Calculated properties

DD-r2SCANH gives Li2Sr2PBi (P-6m2, No. 187) a calculated bandgap energy of 1.63 eV.
HLE17 gives ordered LiBeP0.5Sb0.5 (P4mm, No. 99) a calculated bandgap energy of 1.24 eV.
WC predicts that LiZrPdGa (F-43m, No. 216) has a calculated bandgap energy of 0.88 eV.
hybrid DFT (HSE06) gives BaCuZnSn (R3m, No. 160) a calculated bandgap energy of 0.00 eV.
hybrid DFT (HSE06) gives ScZr2Al (P4/mmm) a calculated bandgap energy of 0.00 eV.
HSEsol+SOC gives YAgAl (P-6m2) a calculated bandgap energy of 0.00 eV.
hybrid DFT (HSE06) predicts that TiNi2 (Cmcm, No. 63) (uniaxial ε_[010] = +2%, ε_⊥ = 0) has a calculated bandgap energy of 0.00 eV.
PBEsol+SOC predicts that In6AsSb5 (P3m1, No. 156) has a calculated bandgap energy of 0.00 eV.
GLLB-SC predicts that ordered Mg0.5Zn0.5SiSbP (C2, No. 5) has a calculated bandgap energy of 1.03 eV.
r2SCANh predicts that Fr2NaGaCl3F3 (Fmm2, No. 42) has a calculated bandgap energy of 4.99 eV.
DFT (LDA) predicts that LaCaAuAg (F-43m, No. 216) has a calculated bandgap energy of 0.00 eV.
hybrid DFT (HSE06) gives ordered Mg0.5Cd0.5SiP2 (I-4, No. 82) a calculated bandgap energy of 2.13 eV.
hybrid DFT (HSE06) gives PbHgS2 (Pmn21, No. 31) (pressurized to 1 GPa) a calculated bandgap energy of 0.69 eV.
hybrid DFT (HSE06) gives ordered Sc0.25Ga0.25Al0.5N (Cm, No. 8) a calculated bandgap energy of 4.35 eV.
CAM-B3LYP predicts that LiCa2AsO (P4/mmm, No. 123) (in the unit cell of LiCa2PO) has a calculated bandgap energy of 3.67 eV.
DD-RSH-CAM predicts that ordered In0.4Ga0.4Al0.2As0.6P0.4 (Cm, No. 8) has a calculated bandgap energy of 1.47 eV.